wurtzite GaN (space group P63mc), vacancy of Ga next to a vacancy of N, charge +1, spin 1/2, about C1 symmetry, nucleus: N with 3 Ga at 1.92 to 1.93 Å, with the most spin
functional: HSE06
isotropic ¹⁴N hyperfine coupling a: 37.5 MHz
axial ¹⁴N hyperfine coupling b (A∥ = a + 2b): 38.3 MHz
quadrupole coupling eQVzz/h of ¹⁴N: 4.18 MHz
field-gradient asymmetry η: 0.06
net spin on the atom (in its Voronoi cell): 0.845 electrons
net s spin on the atom (in its PAW sphere): 0.024 electrons

beta-Si3N4 (space group P63/m), Ga on Si's site, charge 0, spin 1/2, about Cs symmetry, nucleus: N with 2 Si at 1.77 Å and 1 Ga at 1.95 Å, with the most spin
functional: PBEsol on HSE06 geometries
isotropic ¹⁴N hyperfine coupling a: 13.5 MHz
axial ¹⁴N hyperfine coupling b (A∥ = a + 2b): 22.9 MHz
quadrupole coupling eQVzz/h of ¹⁴N: 1.63 MHz
net spin on the atom (in its Voronoi cell): 0.466 electrons

orthorhombic Si2N2O (space group No. 36), silicon monovacancy (V_Si), charge -3, spin 1/2, about C1 symmetry, nucleus: N with 3 Si at 1.69 to 1.75 Å, 2.79 Å from the atom with the most spin
functional: HSE06
isotropic ¹⁴N hyperfine coupling a: 2.74 MHz
axial ¹⁴N hyperfine coupling b (A∥ = a + 2b): 1.61 MHz
quadrupole coupling eQVzz/h of ¹⁴N: -2.17 MHz
field-gradient asymmetry η: 0.04
net spin on the atom (in its Voronoi cell): 0.025 electrons
net s spin on the atom (in its PAW sphere): 0.001 electrons

rutile GeO2 (space group P42/mnm), N on O's site next to interstitial H, charge +1, spin 1/2, about Cs symmetry, nucleus: N with 3 Ge at 1.90 to 1.95 Å, part of the defect and with the most spin
functional: DD-PBE0 on HSE06 geometries
isotropic ¹⁴N hyperfine coupling a: 34.7 MHz
axial ¹⁴N hyperfine coupling b (A∥ = a + 2b): 42.5 MHz
quadrupole coupling eQVzz/h of ¹⁴N: 3.67 MHz
net spin on the atom (in its Voronoi cell): 0.895 electrons

wurtzite AlN (space group P63mc), interstitial H next to interstitial H, charge -1, spin 1/2, about C3v symmetry, nucleus: N with 4 Al at 1.84 to 1.92 Å, 2.14 Å from the atom with the most spin, mean of 3 alike
functional: DD-PBE0 on HSE06 geometries
remark: this charge is never the stable one
isotropic ¹⁴N hyperfine coupling a: 19.3 MHz
axial ¹⁴N hyperfine coupling b (A∥ = a + 2b): 4.67 MHz
quadrupole coupling eQVzz/h of ¹⁴N: -0.53 MHz
net spin on the atom (in its Voronoi cell): 0.085 electrons

h-BN (space group No. 194), hydrogen–hydrogen defect pair (H_i–H_i), at the measured lattice, charge -1, spin 1/2, about C2h symmetry, nucleus: N with 3 B at 1.43 to 1.49 Å, 2.25 Å from the atom with the most spin, mean of 4 alike
functional: DD-PBE0 on HSE06 geometries
remark: this charge is never the stable one
isotropic ¹⁴N hyperfine coupling a: 6.27 MHz
axial ¹⁴N hyperfine coupling b (A∥ = a + 2b): 2.07 MHz
quadrupole coupling eQVzz/h of ¹⁴N: -0.36 MHz
net spin on the atom (in its Voronoi cell): 0.036 electrons

4H-SiC (space group No. 186), fluorine–nitrogen defect pair (F_i–N_C), 4H polytype, charge +1, spin 1/2, on the quasi-cubic site of C, about Cs symmetry, nucleus: N with 3 Si at 1.79 to 1.91 Å and 1 F at 1.95 Å, part of the defect and with the most spin
functional: HSE06
remark: this charge is never the stable one
isotropic ¹⁴N hyperfine coupling a: 34.2 MHz
axial ¹⁴N hyperfine coupling b (A∥ = a + 2b): 35.5 MHz
quadrupole coupling eQVzz/h of ¹⁴N: 2.73 MHz
field-gradient asymmetry η: 0.05
net spin on the atom (in its Voronoi cell): 0.649 electrons
net s spin on the atom (in its PAW sphere): 0.021 electrons

α-quartz SiO2, nitrogen–nitrogen defect pair (N_O–N_O), charge -1, spin 1/2, about C1 symmetry, nucleus: N with 2 Si at 1.67 Å, part of the defect and with the most spin
functional: r2SCAN on HSE06 geometries
remark: HSE06, which gave the structure, may spread the hole too far; in a test radical the isotropic part was over 25% off the all-electron value
isotropic ¹⁴N hyperfine coupling a: 33.5 MHz
axial ¹⁴N hyperfine coupling b (A∥ = a + 2b): 28.0 MHz

alpha-Al2O3 (space group R-3c), C on Al's site next to N on O's site, charge -1, spin 1/2, about C1 symmetry, nucleus: N with 1 C at 1.38 Å and 3 Al at 1.90 to 2.01 Å, part of the defect, 1.38 Å from the atom with the most spin
functional: PBEsol on HSE06 geometries
remark: this charge is never the stable one
isotropic ¹⁴N hyperfine coupling a: -1.01 MHz
axial ¹⁴N hyperfine coupling b (A∥ = a + 2b): 5.86 MHz
quadrupole coupling eQVzz/h of ¹⁴N: 3.04 MHz
net spin on the atom (in its Voronoi cell): 0.107 electrons